Calculated properties

r2SCAN+rVV10 gives Br6 C4 in C2/m a hole effective mass (harmonic mean over directions) of 1.767 m₀.

r2SCAN predicts that Cu2Sb-type MnAlGe in P4/nmm (+1% uniaxial strain along [100]) has a magnetic moment of 0.79 μB/atom. In the lab, unstrained MnAlGe (Cu2Sb type, P4/nmm) shows a saturation moment per atom of 0.567 μB.

MACE-MPA-0 (machine-learned potential) gives CaTa7O9 in P4/mmm (on the lattice of BaTa7O9) a B_0 of 182 GPa.

PET-OMat-S (machine-learned potential) predicts that HT-TiPtGe in Pnma (remark: without LO-TO splitting) has a highest optical phonon frequency at Γ of 288 1/cm.

r2SCAN gives tetragonal SrZrO₃ in I4/mcm an effective mass of electrons of 0.68 m₀.

HSE06 predicts that Nb4 O12 Pb1 Sr1 in P2/m has a calculated min. direct gap of 4.308 eV.

PBEsol gives Cr2NbWN4 in P3m1 (+1.6% biaxial strain in the (0001) plane) a calculated VBM–CBM gap of 0.00 eV.

r2SCAN predicts that Ag1 Ga1 O8 S1 Se1 in Cm has a calculated VBM–CBM gap of 2.26 eV.

r2SCAN predicts that Au1 Bi1 Eu1 in P6₃/mmc has a magnetic moment of 2.33 μB/atom.

MACE-MPA-0 (machine-learned potential) predicts that Ag2 P1 Sb1 Sr2 in P6̄m2 has an elastic stiffness c44 of 27.61 GPa, a Poisson's ratio (Hill) of 0.265, a speed of sound (longitudinal, polycrystalline) of 3.804 km/s, a transverse elastic wave velocity in the polycrystal of 2.151 km/s and a Debye temperature (elastic) of 239.8 K.

PBEsol predicts that BeCu2GeS4 in I-4 (-1.5% biaxial strain in the (001) plane, other dimensions held) has an energy at which optical absorption first reaches 10 per micrometre of 1.760 eV, a reflectivity R(λ = 589 nm) of 32.61 %, a 589 nm refractive index of 3.121, a k (589 nm) of 1.241, a 193 nm refractive index of 2.457 and a k (193 nm) of 1.698.

rev-vdW-DF2 predicts that Mo2 S8 Zr1 in C2/m has a volume of 22.4 Å³ per atom.